Calculated properties

Co on Ga's site in GaAl7N8 [Cm] (an ordered alloy) was studied in DD-RSH-CAM (remark: this method missed its lab check on levels), where its emission width at 300 K (electron capture at charge 0) equals 0.63 eV.
Within ωB97M-V/C-PCM//B3LYP-D4, aqueous-phase scission of the gallium–antimony bond in GaCl₂(H₂O)-SbH₂ (a molecular model for GaSb) by HF (3 further explicit waters, etchant at 1 mol/L, a path on which the metal first binds the new group) (remark: this method missed its lab check; the metal has fewer neighbors than in many solids, so may react far more easily than its film; the metal may hold too few waters; ωB97M-V's barriers on metals are below measured ones) is found to have a Gibbs energy barrier at 25 °C (largest rise from the reactants or any minimum reached first) of 90.9 kJ/mol and a log10 of the Eyring rate per bond in s⁻¹ (25 °C, 1 mol/L of etchant) of -3.1.
Within r2SCAN+rVV10, one CH4 molecule in hydrogenated amorphous SiC with 42 atomic percent hydrogen (simulated as Si₄₀C₄₄H₆₀) (at one cell's lowest site, centred 1.65 Å from the nearest atom of the undisturbed glass, closest contact H to H 1.92 Å, at rest) (remark: the glass is a bond-switching model) is found to have a harmonic wavenumber of the guest with the glass held still (13th highest mode) of 250 cm-1, a harmonic wavenumber of the guest with the glass held still (14th highest mode) of 210 cm-1 and a harmonic wavenumber of the guest with the glass held still (15th highest mode) of 200 cm-1.
Within r2SCAN, Lu_Hf-C_O in m-hafnium(IV) oxide (charge +2, at a 3-fold site of O, C1 symmetry, local vibrational mode: the highest of 2, mainly a stretch of O-C) is found to have a share of the mode's kinetic energy (on the defect's C) of 0.61, a share of the mode's kinetic energy (on an O 1.37 Å from the defect's C) of 0.34 and a share of the mode's kinetic energy (on an O 1.43 Å from the defect's C) of 0.04.